DFT results

crystal  space group  functional  DOS near EF (about ±0.2 eV) [states/eV per atom]
K₂HfMoO₆  P4/mmm  DFT-PBE  0.111